Calculated properties

detailed balance with unit sticking on r2SCAN+rVV10//rev-vdW-DF2 gives Al(CH3)F2 adsorbed on Al-terminated D023-ZrAl3(110) (remark: the same calculation in rev-vdW-DF2 missed its lab check on binding energies) a log₁₀ of the desorption rate coefficient in s⁻¹ at 200 °C of -5.9, a log₁₀ of the desorption rate coefficient in s⁻¹ at 300 °C of -1.8 and a log₁₀ of the desorption rate coefficient in s⁻¹ at 400 °C of 1.0.
B3LYP-D4/C-PCM with 12 explicit outer waters predicts that aqueous [Pb(C6H4O7)(H2O)]²⁻ (seesaw, singlet, ligand bound by 1 alcohol O and 2 carboxyl O; ligand, in any protonation state: citrate) has a mean Pb–O(alcohol) bond length of 2.255 Å, an avg. d(Pb–O_carboxyl) of 2.471 Å, a mean bond length ⟨Pb–Ow⟩ of 2.626 Å, a total number of HBs donated to the outer solvating waters of 1 and a count of accepted hydrogen bonds from outer-sphere water of 11.
r2SCAN on HSE06 geometries gives Mg on Al's site next to Y on Al's site in alpha-Al2O3 in R-3c (charge 0, spin 1/2, about C1 symmetry, nucleus: Mg with 6 O at 1.90 to 2.30 Å, part of the defect, 2.3 Å from the atom with the most spin) a CQ(²⁵Mg) of 8.70 MHz and an atomic spin population (Voronoi partitioning) of -0.001 electrons.
LAK with a full core hole on r2SCAN geometries predicts that an O atom (neighbours Ga at 1.89 Å (which has 5 O), In at 2.11 Å (5 O), In at 2.14 Å (5 O), In at 2.36 Å (6 O)) in amorphous indium gallium oxide with an atomic In:Ga ratio of 1:2 (non-defective cell, melt-quench realization 4, spectrum broadened by 1 eV, photon energies calibrated using the experimental ZnO peak) (remark: such values missed their lab check; a learned potential made the glass) has an O K-edge absorption threshold (taken at a cross-section of 0.25 Mb) of 531.79 eV, an intensity-weighted mean energy of the O K-edge absorption (528–548 eV) of 538.78 eV, an O K-edge XAS peak position (1st of 3 peaks) of 533.3 eV, an E_peak (O K-edge XAS, 2nd of 3 peaks) of 540.7 eV and an oxygen K-edge NEXAFS peak position (3rd peak out of 3) of 545.1 eV.
r2SCAN+rVV10 gives a Xe atom (in FXe; bonded to F, and to O of the surface) of reacted XeF2 (split into FXe (on O) and F (on In)) on clean bixbyite In2O3(111) surface (surface coverage 0.56 nm⁻²) (remark: other products may be lower) a bonded Xe–F distance of 2.02 Å, a Xe–O bond length to the surface of 2.10 Å and a height h above the top non-H atom of the adsorbate-free slab of 2.2 Å.
RPBE//rev-vdW-DF2 predicts that the reaction RhCp(CO)2* + O* → Rh(cyclo[CCHCHCHCH])(CO)2* + OH* on Rh(100) (remark: an adsorbate's ring lies on the surface, and has nearly left its metal) has a reaction barrier referenced to the separately adsorbed reactants of 0.83 eV.
r2SCAN on HSE06 geometries gives the N-La pair (N(O)–La(Zr)) in baddeleyite (zirconium(IV) oxide) (charge +1, spin 1/2, on the O site with 3 Zr at a mean 2.09 Å, about C1 symmetry, nucleus: O with 3 Zr at 2.08 to 2.17 Å, 2.62 Å from the atom with the most spin) a ¹⁷O NQCC of 0.53 MHz and an atomic spin population (Voronoi partitioning) of 0.034 electrons.
r2SCAN meta-GGA gives the 13 non-hydroxyl O atoms (those within 4 Å of the defect) at interstitial H (charge -1; as a hydroxyl; nearest metals Ga at 2.4 Å, Ga at 2.7 Å, In at 2.8 Å, In at 3.0 Å and Ga at 3.1 Å) in amorphous In-Ga-Zn oxide (In:Ga:Zn = 1:4:1) (remark: not checked against measurements; a learned potential made the glass; metals trap two of the electrons, and in HSE06 such forms are almost never as stable as charge +1; without the cell's charged background, about 0.2 eV higher per unit of positive charge) an average initial-state O 1s core-level binding energy shift relative to the same atoms in the defect-free structure of -0.12 eV.
RPBE at r2SCAN's lattice gives the S-N pair (S(P)–N(P)) in zinc-blende gallium monophosphide (charge +1, Cs symmetry, local vibrational mode: the highest of 3) a vibrational wavenumber in the harmonic approximation using a cell with 64 sites and a single k point of 498 cm⁻¹.
DFT (PBEsol) predicts that Sr-site-substituted SrTiO3 in the perovskite structure (4 Ba per 8 f.u.) (one quasi-random cell, (110) film at -2% biaxial strain, space group Ama2, pseudocubic axes a ≤ b, single domain at 0 K and fixed strain) (remark: the same calculation in r2SCAN+rVV10 missed its lab check; for one orientation of the dopants; seems to include a switch that may be irreversible; the cell is polar, so this may be a frozen ferroelectric's response; omits the quantum motion that keeps real SrTiO3 non-polar) has a cross-plane relative permittivity εr from the D–E chord between ±1 MV/cm of 373, a through-thickness polarization induced by a 1 MV/cm field (polarity with the weaker response) of 5.16 μC cm⁻² and an energy-storage density W at 1 MV/cm normal to the film in the stiffer sense of 2.44 J/cm³.
PBEsol on r2SCAN geometries predicts that Ga diffusion via vacancies in Re (rhenium) in P63/mmc, No. 194 (substitutional on the Re site, paired with V_Re) (remark: the same calculation in r2SCAN missed its lab check on differences between solutes) has an intrinsic diffusion activation energy (equilibrium vacancies) of 5.02 eV and an extrinsic diffusion activation energy (fixed vacancy concentration) of 1.53 eV.
DFT (PBEsol) predicts that randomly distributed substitutional Sb on Al sites in Al (aluminium) in Fm-3m, No. 225 (concentration of 2.9 per 100 host sites) has a crystal density of 2.98 g cm⁻³ and a ΔV/V0 vs. the defect-free crystal with equal site count (uncertainty ≥ 0.5 percentage points) of 2.2 %.
r2SCAN meta-GGA predicts that an In atom (with a share of the trapped electrons; neighbours O at 2.16, 2.17, 2.25, 2.30 and 2.39 Å; nearest metal In at 2.89 Å; 4.62 Å from the defect) at interstitial H (charge -1; as a hydroxyl; nearest metals Ga at 2.5 Å, In at 2.7 Å, In at 2.9 Å, In at 2.9 Å and In at 2.9 Å) in amorphous In-Ga-Zn-O (In:Ga:Zn = 10:1:1) (remark: not checked against measurements; a learned potential made the glass; metals trap two of the electrons, and in HSE06 such forms are almost never as stable as charge +1; without the cell's charged background, about 0.2 eV higher per unit of positive charge; with the core hole its sign may differ) has an initial-state In 1s core-level shift (CLS) from the mean In binding energy in the defect-free film of 0.31 eV and an In 1s binding energy shift without final-state effects, relative to the same atom in the absence of the defect of 0.29 eV.
HSE06 on r2SCAN geometries gives a Zn atom (neighbours O at 1.92, 1.94 and 2.03 Å; H at 1.77 Å; nearest metal Zn at 2.73 Å; 1.77 Å from the defect) at an O vacancy holding one H (charge +1; as H on metal; the missing O was bonded to 1 In and 3 Zn; nearest metals Zn at 2.0 Å, In at 2.2 Å, Zn at 2.3 Å, In at 3.0 Å and Zn at 3.1 Å) in amorphous In-Zn oxide (In:Zn = 1:1) (remark: such values missed their lab check; a learned potential made the glass; includes a lasting rearrangement of the glass) a zinc-67 quadrupolar coupling C_Q of -13.8 MHz and an EFG asymmetry parameter η of 0.48.
HSE06//r2SCAN+rVV10 gives the reaction H(g) → H(surface) on clean Si0.5Ge0.5(100)-p(2×2) with asymmetric dimers after uptake of 1.6 H/nm² (1.23 nm² surface cell) (remark: r2SCAN+rVV10 missed its lab check on metals; one random arrangement of the alloy) a ΔEr averaged over coverage from 0 to this value of -3.06 eV.
r2SCAN+rVV10//rev-vdW-DF2 gives Al(CH3)3Cl* → Al(CH3)2Cl* + CH3* on Al-terminated NiAl(100) (remark: the same calculation in rev-vdW-DF2 missed its lab check; a bond is so stretched that an adsorbate may be little more than its pieces; the top lies below the separated reactants or products) an activation barrier relative to the adsorbed reactant of -0.03 eV.